Task: estimate the PET-OMAD-S (machine-learned potential) result for Ca4SiI2Br2 (P-42m).
Answer: volume 37.6 Å³/atom

Q: What does PBEsol give for neutral Au_Pt (next to 12 Pt) in AuPt₇ (Fm3̄m) (32-atom cell)?
A: The density of states within about 0.4 eV of the Fermi level is 1.224 states/eV per atom.

Q: What does PBEsol give for half-Heusler BiNiY?
A: The calculated gap between filled and empty levels is 0.198 eV and the calculated widest gap near the Fermi level is 0.207 eV.

Task: estimate the PBEsol result for the (010) surface of Fe2GeS2Se (Pc) (5.6 Å film) (remark: doubtful).
Answer: mean distance to the nearest neighbour 2.178 Å, distance between the film's outermost nuclei 4.764 Å and shortest distance between two atoms 2.101 Å

Task: estimate the rev-vdW-DF2 result for CoIrCl6 (C2).
Answer: hole mass (harmonic mean over directions) 1.940 m_e

Task: estimate the PBE+D3(BJ) result for the Cd₄CsP₃(112̄0) surface (R3̄m) (6.5 Å film).
Answer: ionization potential 3.82 eV

Task: estimate the revTPSS result for neutral V_O (site 1 of 2) in LuYO₃ (R32) (30-atom cell, from the pure elements) (remark: doubtful: it includes the strain energy of another functional's geometry).
Answer: formation energy 6.64 eV

Task: estimate the PBE+D3(BJ) result for a 2D sheet of TaHfS₂Te₂ (P2/m) (2 layers).
Answer: mean distance to the nearest neighbour 2.600 Å, height between the outermost atoms 10.34 Å and mean spacing of the layers 6.423 Å

Q: What does PBEsol give for a (11-20) film of NaBiS2 (about 8 Å thick ({110} on the underlying cubic axes))?
A: The lattice constant a is 6.950 Å, the lattice constant b is 7.109 Å, the mean distance to the nearest neighbour is 2.628 Å and the height between the outermost atoms is 5.962 Å.

Q: What does PBE give for the ordered ZnSe₀.₅Te₀.₅(112̄0) surface (R3m) (8.3 Å film)?
A: The electron affinity is 3.66 eV.

Q: What does r2SCAN+D3(BJ) give for ordered Ta₀.₂₅Nb₀.₇₅S₂ (P3̄m1)?
A: The volume is 19.4 Å³/atom.

Q: What does PBE+D3 give for the (010) surface of BiF3 (Pnma) (7.2 Å film)?
A: The ionization potential is 8.54 eV.

Task: estimate the MACE-MPA-0 (machine-learned potential) result for the Mg₂PCl(112̄0) surface (P6̄m2) (6.7 Å film).
Answer: surface energy 0.29 J/m2

Q: What does PBE give for B_C (site 2 of 6) in Mo₃W₂NbC₆ (P3m1) (16.7% B)?
A: The density of states within about 0.4 eV of the Fermi level is 0.380 states/eV per atom.

Q: What does PBE give for the (001) surface of Ta2TiC3 (Immm) (4.7 Å film)?
A: The density of states within about 0.2 eV of the Fermi level is 0.698 states/eV per atom.

Task: estimate the optB88-vdW result for a neutral S-on-Mo antisite (site 2 of 2) in TiMo2ReS8 (Pmm2) (24-atom cell, from the pure elements) (remark: doubtful: it includes the strain energy of another functional's geometry).
Answer: formation energy 4.45 eV

Q: What does HSE06@PBE give for the ordered Hf₀.₅Zr₀.₅O₂(010) surface (P2₁/m) (3.6 Å film)?
A: The ionization potential is 7.26 eV.

Q: What does LDA give for neutral V_Ge (site 15 of 15) in ordered Ge₀.₉₃₇₅Si₀.₀₆₂₅ (Pm) (32-atom cell, Si-rich) (remark: doubtful: it includes the strain energy of another functional's geometry)?
A: The formation energy is 2.28 eV.

Task: estimate the PBE result for VZrHfN₃ (P3m1) (remark: doubtful).
Answer: bulk modulus 257 GPa

Task: estimate the LDA result for neutral V_Bi (next to 3 Se and 3 Te) in Bi₂Te₂Se (R3m) (35-atom cell, from the pure elements) (remark: doubtful: it includes the strain energy of another functional's geometry).
Answer: formation energy 2.57 eV

Q: What does revTPSS give for pyrochlore Mn₂In₂O₇?
A: The largest spin moment on one atom is 2.842 μB.

Task: estimate the PBEsol+D3(BJ) result for GaInAlAs₃ (P1).
Answer: electron effective mass 0.05 m_e

Task: estimate the PBEsol result for Al4P2AsSb (Pmm2).
Answer: longitudinal speed of sound in a polycrystal 6.146 km/s, transverse speed of sound in a polycrystal 3.434 km/s and elastic Debye temperature 400.3 K

Task: estimate the PBE result for the PtSi₂C₂Sn(010) surface (Imm2) (4.8 Å film).
Answer: work function 4.86 eV